{"compound": "Sc2NiCu3", "space_group": "R-3m", "method": "r2SCAN", "C11 [GPa]": 190, "C12 [GPa]": 101, "C13 [GPa]": 84.7, "C33 [GPa]": 221, "C44 [GPa]": 62.5, "C14 [GPa]": 9.9}